[optB88-vdW//rev-vdW-DF2] step in which adsorbed Ti(CH3)Cl3 and adsorbed H react to give adsorbed Ti(CH3)Cl2 and adsorbed HCl on N/Ti-terminated TiN(100) (remark: the same calculation in rev-vdW-DF2 missed its lab check; freeing the products takes more than this barrier; the path's real top is probably higher; only an estimate, as no saddle converged; a reactant or product has no intact minimum): activation barrier from the separately adsorbed reactants = 2.19 eV
[r2SCAN+rVV10] InF3(01-12), reaction In(THF)* + 3 F* → In vacancy + InF3(THF)(g) at a top In atom (originally bonded to 6 F), 1.17 nm² cell (remark: not checked against measurements): desorption energy of the etch product = 4.73 eV
[PBEsol on HSE06 geometries] tetragonal rutile tin dioxide, (Zn_Sn + Zn_Sn) complex, charge -3, spin 1/2, about Cs symmetry, nucleus: Sn with 6 O at 2.00 to 2.10 Å, 2.1 Å from the atom with the most spin (remark: a mean over unlike nuclei or directions; another electronic state than HSE06's; the isotropic part lacks core polarization): isotropic ¹¹⁹Sn hyperfine coupling a = 256 MHz, axial ¹¹⁹Sn hyperfine coupling b (A∥ = a + 2b) = 6.45 MHz
[r²SCAN] 2H-WSe2 in P63/mmc, O on Se's site next to P on Se's site, 2H polytype, at the measured lattice, charge 0, C1 symmetry, local vibrational mode: the 6th highest of 7, mainly a stretch of W-P: harmonic wavenumber = 347 cm-1
[HSE06-D3(BJ)//r2SCAN+rVV10] amorphous Si3N4 with NH2 and NH surface densities of 4.3 and 4.3 nm⁻², etch step (*N)2(*NH)Si(NH2) + HF(g) + H2O(g) → (*N)(*NH)SiF(NH2) + *NH + H2O(g) (HF breaking the Si-N back bond (to *N), with H2O as the proton's relay), surface Si with pre-reaction bonds to N of 1.71, 1.71, 1.81 and 1.85 Å, of which the 1.81 Å one breaks, lateral cell area 1.16 nm² (remark: one patch of a glass that a learned potential made; one site of one small amorphous model; the surface is metastable, as it has a lower form): theoretical gap of the thin slab with its surface states (before the step) = 4.34 eV, highest occupied level of the slab (before the step, relative to vacuum) = -5.17 eV, lowest unoccupied level of the slab (before the step, relative to vacuum) = -0.83 eV
[optB86b-vdW on r2SCAN geometries] HfB2 in P6/mmm, Sn migration by the vacancy mechanism, on Hf's site, paired with a vacancy of Hf, rich limits set by the pure elements or spontaneous vacancies, ignoring other compounds (remark: the same calculation in r2SCAN missed its lab check; may not be converged with the cell's size; an upper bound; diffusion in real samples may be far faster): activation energy of diffusion with equilibrium vacancies (Hf-rich) = 9.75 eV, activation energy of diffusion with equilibrium vacancies (B-rich) = 6.63 eV
[HSE06 on r2SCAN geometries] gallium oxide in C2/m, cleavage fracture on (101) planes, monoclinic β-Ga₂O₃ type, a > c > b, β = 104°, non-planar cut, two Ga-terminated faces interlocking by 1.27 Å (remark: not checked against measurements; may depend on the slab's thickness; the clean faces are a reconstruction, which may need heat to form): relaxed work of separation (both faces together, in the 1×1 cell) = 2.75 J/m²
[detailed balance with unit sticking on rev-vdW-DF2] Hf(CH3)2Cp2 adsorbed on Si-terminated HfSi(210) (axes b < c < a) (remark: this method missed its lab check on binding energies): log10 of the desorption rate constant in s⁻¹ (200 °C) = 5.1, log10 of the desorption rate constant in s⁻¹ (300 °C) = 7.3, log10 of the desorption rate constant in s⁻¹ (400 °C) = 8.9
[rev-vdW-DF2] reaction Co(iPr-amd)2* → Co(iPr-amd)* + iPr-amd* on Si-terminated CoSi2(111) precovered with 5.4 Cl per nm², 1.49 nm² cell, iPr-amd: N,N'-diisopropylacetamidinate (remark: this method missed its lab check on clean surfaces' barriers; includes a transfer of charge that depends on the cell, and is probably overstated; a lower path may have been missed): activation barrier from the adsorbed reactant = 2.33 eV
[optB88-vdW//rev-vdW-DF2] surface reaction Al(CH3)3(ads) → Al(CH3)2(ads) + CH3(ads) on (CH3)3CN-covered Mo(110) (2.9 (CH3)3CN per nm²), periodic surface cell of 1.75 square nanometres (remark: the same calculation in rev-vdW-DF2 missed its lab check on clean surfaces' barriers; an adsorbed state may be short-lived): activation barrier from the adsorbed reactant = 0.15 eV
[r2SCAN+rVV10 on rescaled rev-vdW-DF2 geometries] substitutional Pt at the Zr site 4.6 Å below the Si-terminated ZrSi2(021) surface, c shortest, b longest axis, Pt relaxes away from the substitutional position (remark: the same calculation in rev-vdW-DF2 missed its lab check on pure metals): substitution energy (Pt taken from solid Pt, Zr returned to solid Zr) = 2.89 eV
[binary-encounter-Bethe (BEB) theory on G0W0 levels//ωB97X-D3(BJ)] gaseous PH2F, name: fluorophosphine (remark: not checked against measurements): electron energy at the peak of the ionization cross section = 81 eV
[r2SCAN on HSE06 geometries] alpha-alumina in R-3c, (Ca_Al + Ge_Al) complex, charge +2, spin 1, about C1 symmetry, nucleus: Ge with 6 O at 1.87 to 1.93 Å, part of the defect, 5.3 Å from the atom with the most spin: quadrupole coupling eQVzz/h of ⁷³Ge = -3.67 MHz, net spin on the atom (in its Voronoi cell) = 0.000 electrons
[HSE06] alpha-quartz silica, Ir_i defect, charge 0, spin 1/2, about C1 symmetry, nucleus: O with 2 Si at 1.61 to 1.62 Å, 3.37 Å from the atom with the most spin: isotropic ¹⁷O hyperfine coupling a = -2.82 MHz, axial ¹⁷O hyperfine coupling b (A∥ = a + 2b) = -1.25 MHz, quadrupole coupling eQVzz/h of ¹⁷O = -5.49 MHz, field-gradient asymmetry η = 0.17, net spin on the atom (in its Voronoi cell) = 0.011 electrons, net p spin on the atom (in its PAW sphere) = 0.004 electrons
[r²SCAN] HfZrO4 in Pc, F on O's site next to Si on Hf's site, polar orthorhombic phase, Hf and Zr in alternate (001) planes, charge +1, at a 3-fold site of O, C1 symmetry, local vibrational mode: the 2nd highest of 3, mainly a stretch of O-Si (remark: its lab check passed, but had no case like this): harmonic wavenumber = 928 cm-1, harmonic wavenumber (³⁰Si in place of ²⁸Si at the defect's Si) = 916 cm-1, harmonic wavenumber (¹⁸O in place of ¹⁶O at an O 1.63 Å from the defect's Si) = 906 cm-1
[rev-vdW-DF2] a bilayer of HfSSe (Se-Hf-S from the bottom) on HfS2 in AbC BcA stacking, sites lettered from the bottom, anions in capitals, strained to a common lattice (remark: not checked against measurements): electrostatic potential step (vacuum above minus below) = 26.2 mV, interlayer shear mode of rigid layers = 9.9 cm-1, interlayer breathing mode of rigid layers = 29.4 cm-1